DFT results

With GGA-PBEsol, we obtain for a zinc atom occupying an aluminum lattice site in rhombohedral Al2B2CaO7 (space group R32) (1 in 8) a M_tot per cell of 1 μ_B and a largest on-site spin moment of 0.348 μ_B.

With PET-MAD-S 1.6 (machine-learned potential), we obtain for a neutral Ge vacancy (next to 4 Cu and 4 Ta) in TaCuGe2 (space group P4/nmm) (32-atom cell, from the pure elements) a defect formation energy of 1.72 eV.

Calculations on monoclinic As2MoNb (space group Pc) with GGA-PBEsol yield a near-Fermi-level density of states (DOS, window half-width ≈ 0.4 eV) of 0.505 states/eV per atom, a shear modulus (VRH average) of 101.0 GPa, an isotropic Young's modulus in the Voigt–Reuss–Hill (VRH) scheme of 257.2 GPa, a polycrystalline Poisson's ratio ν (Hill average) of 0.274, a longitudinal acoustic velocity (polycrystalline average) of 6.159 km s⁻¹ and a S-wave velocity of the polycrystalline material of 3.437 km s⁻¹.

With MACE-MPA-0 (machine-learned potential), we obtain for trigonal C4NbTa4Ti3 (space group P3m1) a shear modulus (VRH average) of 74.38 GPa, an isotropic Young's modulus in the Voigt–Reuss–Hill (VRH) scheme of 200.1 GPa, an elastic constant C11 of 399.6 GPa, an elastic constant C12 of 139.5 GPa, an elastic constant C13 of 121.5 GPa and an elastic constant C33 of 378.0 GPa.

With PET-OMat-S (machine-learned potential), we obtain for an aluminum atom occupying a zinc lattice site in tetragonal Mg2O3Zn (space group P42/mmc) (1 in 8) a substitution energy E_sub of -3.12 eV.

With r²SCAN0, we obtain for Ca3SeTe2 (space group P-3m1) a calculated band-gap energy of 3.22 eV.

Calculations on an iron atom occupying a niobium lattice site (site 2 of 2) in monoclinic C5HfNb2Si2 (space group Cm) (1 in 6) with r²SCAN yield a near-Fermi-level density of states (DOS, window half-width ≈ 0.4 eV) of 0.265 states/eV per atom, a spin polarisation in the vicinity of the Fermi level of -14.30 %, a M_tot per cell of 4.087 μ_B and a largest on-site spin moment of 3.188 μ_B.

Calculations on a (110) film of Cs2F6TlV (about 13 Å thick, with Cl for the outermost F) with GGA-PBEsol yield a largest on-site spin moment of 1.655 μ_B.

With HSE, we obtain for Pd substituting for Si (site 2 of 3) in breyite (CaSiO3) (space group P-1) (1 in 6) an a-axis lattice constant of 6.902 angstrom, a unit cell dimension b of 6.668 angstrom, a lattice parameter c of 9.290 angstrom and a relative change in mean atomic volume of 1.397 %.

Calculations on a neutral bismuth antisite on the indium site in tetragonal BiIn2Pt9 (space group P4/mmm) (24-atom cell, from the pure elements) with r²SCAN+SOC (remark: doubtful: it includes the strain energy of another functional's geometry) yield a defect formation energy of 2.30 eV.

Calculations on AmO2 (space group Fm-3m) with r²SCAN (remark: doubtful) yield a near-Fermi-level density of states (DOS, window half-width ≈ 0.4 eV) of 0.689 states/eV per atom and a spin polarisation in the vicinity of the Fermi level of 100 %.

With GGA-PBEsol, we obtain for a neutral indium antisite on the tantalum site in cubic Fe4InTa (space group F-43m) (24-atom cell) a near-Fermi-level density of states (DOS, window half-width ≈ 0.4 eV) of 0.822 states/eV per atom, a spin polarisation in the vicinity of the Fermi level of -9.70 %, a M_tot per cell of 26.91 μ_B and a largest on-site spin moment of 1.842 μ_B.

With GGA-PBEsol, we obtain for a cadmium atom occupying an indium lattice site in tetragonal InMn3Pd4 (space group I4/mmm) (1 in 4) an a-axis lattice constant of 4.012 angstrom, a lattice parameter c of 14.64 angstrom, an average bond length at the dopant site (12 nearest neighbors) of 2.790 angstrom and a relative change in mean atomic volume of -0.140 %.

Calculations on an iridium atom occupying a silver lattice site in orthorhombic AgCu2PS4 (space group Pmn21) (1 in 4) with HSE yield a calculated largest eigenvalue gap in the neighborhood of the Fermi level of 1.183 eV, a calculated energy of the lowest unoccupied state relative to the highest occupied state of 1.183 eV, a M_tot per cell of 2 μ_B and a largest on-site spin moment of 0.982 μ_B.

With MS-PBEl, we obtain for a carbon atom occupying a nitrogen lattice site (next to 4 Nb, 1 Ti and 1 Zr) in tetragonal N4NbTiZr2 (space group P4mm) (1 in 16) a near-Fermi-level density of states (DOS, window half-width ≈ 0.4 eV) of 0.366 states/eV per atom.

With GGA-PBEsol, we obtain for a neutral copper vacancy (next to 8 Pt and 4 Ru) in tetragonal AlCu2Pt4Ru (space group P4/mmm) (32-atom cell, from the pure elements) a defect formation energy of 1.54 eV.